Computed values

Within DFT-PBEsol, the (100) surface of θ-Al2O3 (space group C2/m) (11.6 Å film) is found to have an electron affinity of 2.48 eV. As measured, Al2O3 (phase not stated) has an electron affinity of 1.92 eV. Within DFT-PBEsol, the (11-20) surface of MgBeO2 (space group P3m1) (10.5 Å film) is found to have an electron affinity of 1.77 eV. rock-salt aluminum nitride(001) (t_film = 8.1 Å) was studied in DFT-PBE, where its electron affinity equals 1.60 eV. In experiments on AlN (phase not stated), the electron affinity is 1.9 eV (clean surface, approximate). Within DFT-PBE, silver pertechnetate(001) (space group I4_1/a) (t_film = 5.5 Å) is found to have an electron affinity of 5.60 eV.